{"compound": "GaLa2N6Sc3", "space_group": "Pm, monoclinic", "method": "PET-OMAD-S (machine-learned potential)", "energy of formation [eV per atom]": -1.31}
{"compound": "ILaSe", "space_group": "Pnma, orthorhombic", "method": "HSE06", "remark": "doubtful: the result may have an error that comes from the set-up or the analysis", "volume [Å³ per atom]": 44.4}
{"compound": "Al3Co3Pt2", "space_group": "R-3m, rhombohedral", "method": "MACE-MPA-0 (machine-learned potential)", "energy of formation [eV per atom]": -0.35}
{"compound": "CCr3P", "space_group": "Cmcm, orthorhombic", "method": "MS-PBEl", "density of states within about 0.2 eV of the Fermi level [states/eV per atom]": 0.724, "spin polarisation near the Fermi level [%]": 5.19, "largest spin moment on one atom [μB]": 0.914}
{"compound": "RuCo3GeSi3", "space_group": "R3", "system": "-1% biaxial strain in the (0001) plane", "method": "LDA", "density of states within about 0.2 eV of the Fermi level [states/eV per atom]": 0.696, "spin polarisation near the Fermi level [%]": -15.71, "largest spin moment on one atom [μB]": 0.179, "energy relative to the unstrained cell [meV/atom]": 2.751, "mean in-plane stress, positive in tension [GPa]": -3.895}
{"compound": "CaCoP2Rh", "space_group": "I-4m2, tetragonal", "system": "ε_biax = +1.5% in the (100) plane", "method": "PBEsol+DMFT", "largest lasting moment of a d shell in the paramagnet [μB]": 0.399, "largest instantaneous moment of a d shell [μB]": 1.415, "mass enhancement of the quasiparticles": 1.506}
{"compound": "MgZnSe2", "space_group": "R3m", "method": "PBEsol", "elastic Debye temperature [K]": 249.2}
{"compound": "Bi5InSr2", "space_group": "Cmmm, orthorhombic", "method": "HSE06", "volume [Å³ per atom]": 31.3}
{"compound": "GaGePt6", "space_group": "I-42m, tetragonal", "system": "ε_biax = +1.6% in the (001) plane", "method": "r2SCAN+SOC", "density of states within about 0.2 eV of the Fermi level [states/eV per atom]": 0.518}
{"compound": "1T-NbSe2", "space_group": "P-3m1, trigonal", "method": "rVV10", "density of states within about 0.2 eV of the Fermi level [states/eV per atom]": 0.643, "mean Fermi velocity [10⁵ m/s]": 4.314}
{"compound": "Hf3CrSe8", "space_group": "P-3m1", "method": "r2SCAN+rVV10", "volume [Å³ per atom]": 24.0}
{"compound": "Al2MnO6Ti", "space_group": "R3, rhombohedral", "system": "ε_biax = -0.5% in the (0001) plane", "method": "LC-ωPBE", "remark": "not the ground state", "largest spin moment on one atom [μB]": 4.304}
{"compound": "CBrN", "space_group": "R3m", "experiment": "CBrN (Pmmn): formation enthalpy 32.5 kcal/mol (298 K, alkaline hydrolysis calorimetry)", "method": "RPA@r2SCAN", "energy of formation [eV per atom]": 0.45}
{"compound": "FeMnNi2", "space_group": "Pmm2, orthorhombic", "method": "r2SCAN", "net moment [μB per atom]": 1.84}
{"compound": "CSe2", "space_group": "Pnma, orthorhombic", "method": "DD-r2SCANH", "theoretical smallest direct gap [eV]": 4.593}
{"compound": "NbZrGe2O8", "space_group": "P-42m", "method": "HSE06", "theoretical band gap [eV]": 0.00}
{"compound": "Pb2SSe3Zn2", "space_group": "R3m, rhombohedral", "method": "HSE06", "volume [Å³ per atom]": 29.0}
{"compound": "MoSSe3V", "space_group": "P3m1, trigonal", "method": "LDA", "density of states within about 0.2 eV of the Fermi level [states/eV per atom]": 0.579}
{"compound": "Y3Zn2In3", "space_group": "P-62m", "method": "HISS", "remark": "doubtful: it relaxed to a cell whose proportions differ from the given one's by over 8%", "theoretical band gap [eV]": 0.00}
{"compound": "C10H7Sb3", "space_group": "P-1, triclinic", "system": "external pressure of 1.5 GPa", "method": "rVV10", "lattice constant a [Å]": 7.421, "lattice constant b [Å]": 7.478, "density [g/cm³]": 3.035, "mean distance to the nearest neighbour [Å]": 1.357, "shortest distance from C to its first shell of neighbours [Å]": 1.088, "longest distance from C to its first shell of neighbours [Å]": 1.435}
{"compound": "F6HfV", "space_group": "I4/mmm, tetragonal", "method": "r2SCANh", "theoretical band gap [eV]": 3.52}
{"compound": "ClISc", "space_group": "P1, triclinic", "system": "P1-ordered", "method": "rev-vdW-DF2", "volume [Å³ per atom]": 28.5}
{"compound": "VMn3Se6", "space_group": "R-3", "system": "-0.8% biaxial strain in the (0001) plane", "method": "PBEsol+DMFT", "largest lasting moment of a d shell in the paramagnet [μB]": 4.028, "largest instantaneous moment of a d shell [μB]": 4.137}
{"compound": "W2MoSe3STe2", "space_group": "P1", "system": "Cm order with 17% unlike pairs", "method": "HSE06+D3", "theoretical band gap [eV]": 1.45}
{"compound": "Ni2Sb2SrZr", "space_group": "R3m, rhombohedral", "method": "SevenNet-0 (machine-learned potential)", "remark": "without LO-TO splitting", "top optical phonon [cm⁻¹]": 244}
{"compound": "Cd2Hg2S3Se", "space_group": "Pm, monoclinic", "system": "ε_biax = -2.25% in the (010) plane", "method": "PET-MAD-S 1.6 (machine-learned potential)", "volume [Å³ per atom]": 26.0}
{"compound": "CNb2Si", "space_group": "P63/mmc, hexagonal", "system": "ε_biax = -1% in the (0001) plane", "method": "PBEsol", "volume [Å³ per atom]": 13.5}
{"compound": "GePtS", "space_group": "Pca21, orthorhombic", "method": "r2SCAN", "theoretical smallest direct gap [eV]": 1.599}
{"compound": "CoNiO6Sc2", "space_group": "P21/c, monoclinic", "method": "PBEsol", "volume [Å³ per atom]": 9.3}
{"compound": "Al4Co3Pt", "space_group": "P4/mmm, tetragonal", "system": "-0.75% uniaxial strain parallel to [110]", "method": "PET-MAD-S 1.6 (machine-learned potential)", "energy relative to the unstrained cell [meV/atom]": 0.401, "uniaxial stress, positive in tension [GPa]": -1.466}
{"compound": "Cr2Pd3Pt3", "space_group": "Fmmm, orthorhombic", "system": "NM calculation", "method": "r2SCAN", "density of states within about 0.4 eV of the Fermi level [states/eV per atom]": 1.726}
{"compound": "CrN4V2W", "space_group": "P-6m2, hexagonal", "system": "-3% uniaxial strain parallel to [0001]", "method": "PET-OMat-S (machine-learned potential)", "volume [Å³ per atom]": 8.8}